Computed values

[HSE06] In3AsSb2 (P-3m1), P-3m1 ordered phase, 33% dissimilar pairs: calculated band gap = 0.0 eV
[HSE06+D3] ordered Al0.25Ga0.75SBr (Cm): electron band mass = 0.38 mₑ
[r2SCAN] Zr2MnPt9 (P4/mmm): volume = 16 Å³ per atom
[mBJ] Ga2AlP3 (Cm), ε_biax = +2% in the (010) plane, all other strains zero: electron band mass = 0.33 mₑ